1. substitutional C on Si sites at the Σ11 (113)[1$\bar{1}$0] symmetric tilt grain boundary of fluorite-type NiSi$_2$, solute on the most highly compressed Si site, 0.72 nm² of boundary per solute atom: r2SCAN meta-GGA (remark: not checked against measurements; the solute relaxes over 1 Å off that site) E$_{seg}$ relative to a substitutional site in bulk NiSi$_2$ (negative if bound) -0.40 eV